First-principles data

Compound	Symmetry	System	Method	Result
tetragonal Au5InSb	P4/mmm, #123	same cell size and shape as Pd5InSb	BEEF-vdW	DOS near E_F (about ±0.2 eV) 0.288 states/eV per atom
rhombohedral Ba3PtAu2Sb3	R32, #155	same cell size and shape as Ba3PtAu2As3	r²SCAN	lowest zone-centre optic mode frequency (negative when imaginary) 28.54 cm^-1
rhombohedral B7As2Sb5	R3m, #160	-	GGA-PBEsol	v_t (polycrystal) 3.961 km s⁻¹; θ_D^el 509.0 K
cubic Hf2MoPt	Fm-3m, #225	-	TM	DOS near E_F (about ±0.2 eV) 0.334 states/eV per atom; mean carrier speed at the Fermi energy 4.428 10⁵ m/s